First-principles data

Q: What does r2SCAN meta-GGA give for a N-for-O substitution (N_{O}) in cubic yttrium oxide (Ia-3) (charge state +4, C1 symmetry)?
A: The mean distance from N to 2 O neighbours (for the defect's N) is 1.369 Å and the net spin moment is 1 μB.

Q: What does HSE06 at r2SCAN's lattice give for the N-vacancy pair (N_{O}–V_{Sc}) in cubic scandium oxide (Ia-3) (charge state +1, C1 symmetry)?
A: The mean distance from N to 2 O neighbours (for the defect's N) is 1.355 Å.

Q: What does r2SCAN meta-GGA give for the Mg-N pair (Mg_{Hf}–N_{O}) in HZO (Pc) (polar ortho. phase, Hf and Zr (001) planes stacked alternately, O site of coordination number 3, net charge +2, C1 defect symmetry)?
A: The mean distance from N to 2 O neighbours (for the defect's N) is 1.358 Å and the net spin moment is 1 μB.

Task: estimate the RPBE at r2SCAN's lattice result for the N-Zn pair (N_{O}–Zn_{Sn}) in rutile tin dioxide (charge state +2, C1 symmetry).
Answer: mean distance from N to 2 O neighbours (for the defect's N) 1.379 Å